Calculated properties

At the transition-state theory on r²SCAN-D4//PBE0-D3(BJ) level, the gas-phase reaction Te(OEt)2 + NH3 → Te(NH2)(OEt) + EtOH (remark: not checked against measurements; the barrier from the reactants' complex may be much higher) shows a base-10 logarithm of the per-molecule reaction rate in s⁻¹ at 200 °C and p(co-reactant) = 100 Pa of -4.4, a base-10 logarithm of the per-molecule reaction rate in s⁻¹ at 300 °C and p(co-reactant) = 100 Pa of -3.2 and a base-10 logarithm of the per-molecule reaction rate in s⁻¹ at 400 °C and p(co-reactant) = 100 Pa of -2.3. At the transition-state theory on ωB97M(2)//PBE0-D3(BJ) level, the gas-phase reaction GaEt3 + NH3 → GaEt2(NH2) + C2H6 (remark: not checked against measurements; the barrier from the reactants' complex may be much higher) shows a base-10 logarithm of the per-molecule reaction rate in s⁻¹ at 200 °C and p(co-reactant) = 100 Pa of -5.4, a base-10 logarithm of the per-molecule reaction rate in s⁻¹ at 300 °C and p(co-reactant) = 100 Pa of -4.0 and a base-10 logarithm of the per-molecule reaction rate in s⁻¹ at 400 °C and p(co-reactant) = 100 Pa of -2.9. According to transition-state theory on CCSD(T)//PBE0-D3(BJ), the gas-phase reaction TaH5 + H2S → TaH4(SH) + H2 (remark: not checked against measurements; the reactants first form a complex; the barrier from the reactants' complex may be much higher) has a base-10 logarithm of the per-molecule reaction rate in s⁻¹ at 200 °C and p(co-reactant) = 100 Pa of 4.0, a base-10 logarithm of the per-molecule reaction rate in s⁻¹ at 300 °C and p(co-reactant) = 100 Pa of 3.8 and a base-10 logarithm of the per-molecule reaction rate in s⁻¹ at 400 °C and p(co-reactant) = 100 Pa of 3.7. At the transition-state theory on r²SCAN-D4//PBE0-D3(BJ) level, the gas-phase reaction Hf(NEt2)4 + HF → HfF(NEt2)3 + HNEt2 (remark: not checked against measurements; the reactants first form a complex; the barrier from the reactants' complex may be much higher; at the collision or kT/h limit) shows a base-10 logarithm of the per-molecule reaction rate in s⁻¹ at 200 °C and p(co-reactant) = 100 Pa of 6.9. At the transition-state theory on ωB97M(2)//PBE0-D3(BJ) level, the gas-phase reaction Si(NEt2)4 + HF → SiF(NEt2)3 + HNEt2 (remark: not checked against measurements; the barrier from the reactants' complex may be much higher) shows a base-10 logarithm of the per-molecule reaction rate in s⁻¹ at 200 °C and p(co-reactant) = 100 Pa of -2.7, a base-10 logarithm of the per-molecule reaction rate in s⁻¹ at 300 °C and p(co-reactant) = 100 Pa of -1.8 and a base-10 logarithm of the per-molecule reaction rate in s⁻¹ at 400 °C and p(co-reactant) = 100 Pa of -1.2. At the transition-state theory on r²SCAN-D4//PBE0-D3(BJ) level, the gas-phase reaction Sn(dmamp)2 + NH3 → Sn(NH2)(dmamp) + Hdmamp (dmamp: 1-dimethylamino-2-methyl-2-propoxo) (remark: not checked against measurements; the saddle lies below the separated products; the barrier from the reactants' complex may be much higher) shows a base-10 logarithm of the per-molecule reaction rate in s⁻¹ at 200 °C and p(co-reactant) = 100 Pa of -3.3, a base-10 logarithm of the per-molecule reaction rate in s⁻¹ at 300 °C and p(co-reactant) = 100 Pa of -2.3 and a base-10 logarithm of the per-molecule reaction rate in s⁻¹ at 400 °C and p(co-reactant) = 100 Pa of -1.6. According to transition-state theory on ωB97M(2)//PBE0-D3(BJ), the gas-phase reaction Si(nPr)(OMe)3 + NH3 → Si(nPr)(NH2)(OMe)2 + MeOH (remark: not checked against measurements; the barrier from the reactants' complex may be much higher) has a base-10 logarithm of the per-molecule reaction rate in s⁻¹ at 200 °C and p(co-reactant) = 100 Pa of -12.7, a base-10 logarithm of the per-molecule reaction rate in s⁻¹ at 300 °C and p(co-reactant) = 100 Pa of -10.1 and a base-10 logarithm of the per-molecule reaction rate in s⁻¹ at 400 °C and p(co-reactant) = 100 Pa of -8.3. According to transition-state theory on ωB97M-V//PBE0-D3(BJ), the gas-phase reaction Ni(dmap)2 + HF → NiF(dmap) + Hdmap (dmap: 1-dimethylamino-2-propoxo) (remark: not checked against measurements; the saddle lies below the separated products; unsure, as CCSD(T) disagrees; a ground state's spin is unsure; spin-contaminated; the reactants first form a complex; the products need a change of spin; the barrier from the reactants' complex may be much higher) has a base-10 logarithm of the per-molecule reaction rate in s⁻¹ at 200 °C and p(co-reactant) = 100 Pa of 6.1, a base-10 logarithm of the per-molecule reaction rate in s⁻¹ at 300 °C and p(co-reactant) = 100 Pa of 5.6 and a base-10 logarithm of the per-molecule reaction rate in s⁻¹ at 400 °C and p(co-reactant) = 100 Pa of 5.2. According to transition-state theory on PBE0-D3(BJ), the gas-phase reaction FeCp2 + H2O → FeCp(OH) + CpH (remark: not checked against measurements; the products need a change of spin; the barrier from the reactants' complex may be much higher) has a base-10 logarithm of the per-molecule reaction rate in s⁻¹ at 200 °C and p(co-reactant) = 100 Pa of -15.7, a base-10 logarithm of the per-molecule reaction rate in s⁻¹ at 300 °C and p(co-reactant) = 100 Pa of -12.2 and a base-10 logarithm of the per-molecule reaction rate in s⁻¹ at 400 °C and p(co-reactant) = 100 Pa of -9.7. At the transition-state theory on ωB97M-V//PBE0-D3(BJ) level, the gas-phase reaction GeCl4 + NH3 → GeCl3(NH2) + HCl (remark: not checked against measurements; the barrier from the reactants' complex may be much higher) shows a base-10 logarithm of the per-molecule reaction rate in s⁻¹ at 200 °C and p(co-reactant) = 100 Pa of -5.0, a base-10 logarithm of the per-molecule reaction rate in s⁻¹ at 300 °C and p(co-reactant) = 100 Pa of -3.6 and a base-10 logarithm of the per-molecule reaction rate in s⁻¹ at 400 °C and p(co-reactant) = 100 Pa of -2.7. According to transition-state theory on r²SCAN-D4//PBE0-D3(BJ), the gas-phase reaction Sn(OEt)4 + NH3 → Sn(NH2)(OEt)3 + EtOH (remark: not checked against measurements; the saddle lies below the separated products; the barrier from the reactants' complex may be much higher) has a base-10 logarithm of the per-molecule reaction rate in s⁻¹ at 200 °C and p(co-reactant) = 100 Pa of 2.1, a base-10 logarithm of the per-molecule reaction rate in s⁻¹ at 300 °C and p(co-reactant) = 100 Pa of 2.1 and a base-10 logarithm of the per-molecule reaction rate in s⁻¹ at 400 °C and p(co-reactant) = 100 Pa of 2.2. At the transition-state theory on r²SCAN-D4//PBE0-D3(BJ) level, the gas-phase reaction BF3 + H2S → BF2(SH) + HF (remark: not checked against measurements; the barrier from the reactants' complex may be much higher) shows a base-10 logarithm of the per-molecule reaction rate in s⁻¹ at 200 °C and p(co-reactant) = 100 Pa of -8.7, a base-10 logarithm of the per-molecule reaction rate in s⁻¹ at 300 °C and p(co-reactant) = 100 Pa of -6.6 and a base-10 logarithm of the per-molecule reaction rate in s⁻¹ at 400 °C and p(co-reactant) = 100 Pa of -5.2. At the transition-state theory on ωB97M-V//PBE0-D3(BJ) level, the gas-phase reaction SiMe3(NHSiMe3) + NH3 → SiMe2(NH2)(NHSiMe3) + CH4 (remark: not checked against measurements; the barrier from the reactants' complex may be much higher) shows a base-10 logarithm of the per-molecule reaction rate in s⁻¹ at 200 °C and p(co-reactant) = 100 Pa of -20.6, a base-10 logarithm of the per-molecule reaction rate in s⁻¹ at 300 °C and p(co-reactant) = 100 Pa of -16.6 and a base-10 logarithm of the per-molecule reaction rate in s⁻¹ at 400 °C and p(co-reactant) = 100 Pa of -13.8. According to transition-state theory on r²SCAN-D4//PBE0-D3(BJ), the gas-phase reaction ZnI2 + H2S → ZnI(SH) + HI (remark: not checked against measurements; the saddle lies below the separated products; the barrier from the reactants' complex may be much higher) has a base-10 logarithm of the per-molecule reaction rate in s⁻¹ at 200 °C and p(co-reactant) = 100 Pa of -0.4, a base-10 logarithm of the per-molecule reaction rate in s⁻¹ at 300 °C and p(co-reactant) = 100 Pa of 0.4 and a base-10 logarithm of the per-molecule reaction rate in s⁻¹ at 400 °C and p(co-reactant) = 100 Pa of 0.9. At the transition-state theory on r²SCAN-D4//PBE0-D3(BJ) level, the gas-phase reaction SiH3(NMe2) + H2O → SiH2(NMe2)(OH) + H2 (remark: not checked against measurements; the barrier from the reactants' complex may be much higher) shows a base-10 logarithm of the per-molecule reaction rate in s⁻¹ at 200 °C and p(co-reactant) = 100 Pa of -10.4, a base-10 logarithm of the per-molecule reaction rate in s⁻¹ at 300 °C and p(co-reactant) = 100 Pa of -8.2 and a base-10 logarithm of the per-molecule reaction rate in s⁻¹ at 400 °C and p(co-reactant) = 100 Pa of -6.7. According to transition-state theory on ωB97M(2)//PBE0-D3(BJ), the gas-phase reaction Al(OtBu)3 + H2O → Al(OH)(OtBu)2 + tBuOH (remark: not checked against measurements; the saddle lies below the separated products; the reactants first form a complex; the barrier from the reactants' complex may be much higher) has a base-10 logarithm of the per-molecule reaction rate in s⁻¹ at 400 °C and p(co-reactant) = 100 Pa of 6.7.